Computed values

a free-standing (001) film of 6 cation layers cut from polar orthorhombic (Pca21) ZrO2, polar axis c, 1×2 cell, with 2 × (OH⁻ added on the positive face and H⁺ added on the negative face), doped with 2 N for O and 1 O vacancy per 53 Å² cell, dopants in the middle layers; r²SCAN+rVV10 (remark: not checked against measurements; the doped film is only metastable); dopant solution energy referenced to NH3 (taken up) and H2O (released): 3.174 eV per N
splitting of chemisorbed Cu(C2H4) into a copper adatom and adsorbed C2H4 on Cu(111); rev-vdW-DF2; TS Cu···C distance (bond cleavage): 3.11 angstrom; abs(ν_imag) at the TS, rigid slab: 50 1/cm; net Bader charge of the adsorbate at the transition state: 0.03 e; zero-point energy contribution to the forward activation barrier: -0.04 eV
(2×2) phase of fcc-site O on Ir(111) at 1/4 ML coverage, C atom (in C4F5; bonded to F and 2 C, and to Ir of the surface; one of 2 alike) of reacted hexafluorobutadiene (split into F (on Ir) and C4F5 (on Ir and O)), surface coverage 0.98 nm⁻²; r²SCAN+rVV10 (remark: other products may be lower); C–F bond length: 1.36 angstrom; minimum bond distance r_min(C–C): 1.52 angstrom; largest bonded C–C distance: 1.55 angstrom; adsorbate–surface C–Ir bond length: 2.16 angstrom; height above the topmost non-hydrogen atom of the adsorbate-free surface: 0.8 angstrom
the gas-phase ion-pair formation e⁻ + AsOI → AsI⁺ + O⁻ + e⁻; B2GP-PLYP-D3(BJ)//ωB97X-D3(BJ) (remark: not checked against measurements); thermochemical threshold at 0 K: 11.99 eV
dipolar dissociation (DD) channel e⁻ + SnCl2(OH) → [OH]⁻ + [SnCl2]⁺ + e⁻ (gas phase); PBE0-D3(BJ)//ωB97X-D3(BJ) (remark: not checked against measurements); thermochemical threshold at 0 K: 10.09 eV
amorphous sp²-bonded BN, reaction B-N + NH3 → B-NH2 + H-N of one molecule with one B-N bond, at one 1.48 Å bond picked for a low transition state, with the attacked B bonded to 3 N, and the leaving N to 3 B at angles of 102° and 143° to the bond, at the transition state; r²SCAN+rVV10 (remark: the glass is a bond-switching model; the highest of 2 saddles); partial charge of the attacked boron from Bader analysis: 2.22 e; Bader charge on the leaving N atom: -2.10 e; Bader charge of the nitrogen from the molecule: -1.48 e; q_Bader(transferred H): 0.47 e
Ru (space group P6_3/mmc, hexagonal), randomly distributed H interstitials, 12.0 for every 100 atomic sites of the perfect crystal; r²SCAN on PBEsol geometries; rough proportion of the projected density of states (PDOS) at the Fermi energy due to ruthenium: 100 %; rough proportion of the projected density of states (PDOS) at the Fermi energy due to hydrogen: 0.0 %
gas-phase dissociative ionization e⁻ + GeH3(SMe) → GeH3 + SMe⁺ + 2 e⁻; PBE0-D3(BJ)//ωB97X-D3(BJ) (remark: not checked against measurements); thermochemical threshold at 0 K: 12.21 eV
amorphous Si3N4 with surface densities of 4.3 NH2 and 4.3 NH per nm², reaction N-H* + SiHCl3 → N-SiHCl2* + HCl, in-plane cell area 1.16 nm²; rev-vdW-DF2//r²SCAN+rVV10 (remark: not checked against measurements; its edge-sharing tetrahedra may be unusually reactive; one patch of a glass that a learned potential made; the adsorbed by-product has given its proton to another atom; the slab has a lower form); reaction energy before product desorption, relative to the separated reactants: -0.86 eV; desorption energy of the gaseous by-product: 0.78 eV
amorphous SiO2 surface bearing 1.4 free OH groups per square nanometer, etch step (*O)3Si(OH) + HF(g) → (*O)2SiF(OH) + *OH (HF breaking the Si-O back bond, with a neighbouring group of the surface as the proton's relay), initial d(Si-O) = 1.62, 1.64, 1.64, 1.66 Å at the reacting Si, 1.64 Å bond broken, cell area 1.45 nm²; transition-state theory on rev-vdW-DF2//r²SCAN+rVV10 (remark: r2SCAN+rVV10 missed its lab check on barriers; one patch of a glass that a learned potential made; one site of one small amorphous model; other bonds change too; the surface is metastable, as it has a lower form); log₁₀ of the barrier-crossing rate (s⁻¹ per free site) from the gas phase at 25 °C and 1 Torr: -15.5; log₁₀ of the barrier-crossing rate (s⁻¹ per free site) from the gas phase at 250 °C and 1 Torr: -7.9; log₁₀ of the barrier-crossing rate (s⁻¹ per free site) from the gas phase at 600 °C and 1 Torr: -3.9; decadic logarithm of the barrier-crossing rate constant in s⁻¹ from the adsorbed state at 25 °C: -12.3; decadic logarithm of the barrier-crossing rate constant in s⁻¹ from the adsorbed state at 250 °C: -2.0; decadic logarithm of the barrier-crossing rate constant in s⁻¹ from the adsorbed state at 600 °C: 3.4
a free-standing (111) film of 5 cation layers cut from polar orthorhombic (Pca21) HfO2, polar axis c, with 1 × (3 O replaced by 2 N) on each face per 45 Å² cell; PBEsol on r²SCAN+rVV10 geometries (remark: not checked against measurements; includes the effect of the field from its faces' net charge); slab excess energy over the bulk crystal and isolated NH3 and H2O at 0 K, divided by the combined area of both faces: 3.132 J/m²; E − E_ref (ref.: bulk monoclinic P21/c with isolated NH3 and H2O at 0 K): 938.1 meV per cation; energy to replace 3 O of the bare film with 2 N, using NH3 and producing H2O (negative if favored): 4.794 eV
amorphous InGaZnO4, H atom (neighbours Zn at 1.72 Å (which has 4 O), Ga at 1.74 Å (4 O); nearest O at 2.67 and 2.70 Å) at an O vacancy holding one H (charge -1; as H on metal; the missing O was bonded to 2 Ga and 1 Zn; nearest metals Ga at 1.9 Å, Zn at 2.1 Å, Ga at 2.7 Å, Ga at 3.1 Å and Zn at 3.4 Å); HSE06 on r²SCAN geometries (remark: such values missed their lab check, which had only other elements; a learned potential made the glass; it may ionize in a larger cell; metals trap two of the electrons, and in HSE06 such forms are almost never as stable as charge +1); C_Q(²H): 0.082 MHz; electric-field-gradient (EFG) asymmetry η: 0.04